First-principles data

## bare Si(001)-(2×1) surface, biaxial strain −3.0%, reaction AsH3(g) → AsH2* + H* (dissociative adsorption) at the two atoms of one dimer (bare Si and bare Si), slab model with a 2.22 nm² lateral cell
r2SCAN+rVV10 results
remark: this method missed its lab check on barriers
transition-state energy relative to the adsorbed state: 0.64 eV
relative energy of the transition state (zero = separated reactants): -0.38 eV
ΔE‡_rev: 2.08 eV

## dried non-crystalline SiO2 featuring exposed, strained Si sites and free OH groups at an areal density of 1.4 nm⁻², reaction Si3H8 → SiH2(SiH3)* + SiH3* (opening one of the surface's Si-O bonds), 1.45 nm² of surface per supercell
rev-vdW-DF2//r2SCAN+rVV10 results
remark: r2SCAN+rVV10 missed its lab check on barriers; one patch of a glass that a learned potential made; the slab has a lower form
ΔE‡ (from the adsorbed state): 1.06 eV
ΔE_TS (vs. separated reactants): 0.54 eV